Simulation summary

formula & symmetry & theory & hyperbolic window width ΔE [eV] & C* & CIELAB L* & a* & colour coordinate b* & minimum plasma energy over polarizations [eV] \\
\hline
ordered Hf$_{0.75}$Zr$_{0.25}$P & P3m1 & r²SCAN & 0.00 & 11 & 77 & -3 & 10 & 2.48 \\
Ba$_{3}$CdIn$_{2}$ & P$\bar{3}$m1 & r²SCAN & 0.00 & 3 & 84 & -2 & 2 & 3.74 \\